Within rev-vdW-DF2, atomic N adsorbed on bare CoSi2(111), ending in a Si-Co-Si trilayer (θ = 0.91 nm⁻²) (remark: a bond of the surface opens) is found to have a shortest adsorbate–surface N–Si distance of 1.80 angstrom.
SiMe3(NMe2) adsorbed on bare NiSi(010), in the setting Pnma, whose b is the shortest axis (non-dissociative adsorption, θ = 0.89 nm⁻²) was studied in rev-vdW-DF2 (remark: may include a relaxation of the slab itself; the thin slab distorts; the surface is metastable, as it has a lower form), where its shortest adsorbate–surface N–Si distance equals 2.05 angstrom.